We ran SevenNet-l3i5 (machine-learned potential) on NiGeO3 in R32 and found that its C44 is 70.43 GPa, its Poisson's ratio (Hill) is 0.315, its polycrystalline P-wave velocity is 6.934 km s⁻¹, its vt (polycrystal) is 3.606 km s⁻¹ and its elastic-constant Debye temperature TD is 560.1 K.

We ran PBEsol+D3 on Ba3As2Sb in P-62m (remark: doubtful: it includes the strain energy of another functional's geometry) and found that its formation enthalpy is -1.0 eV atom⁻¹.